Crystal  Case  Theory  min. d(C–Ir), adsorbate C to surface Ir [angstrom]  Largest adsorption-induced change in C-O bond length [angstrom]
CO on θ = 0.25 ML O (fcc hollows, 2×2) on Ir(111)  associative (non-dissociative) adsorption at 0.98 nm⁻²  r2SCAN+rVV10  1.84  0.019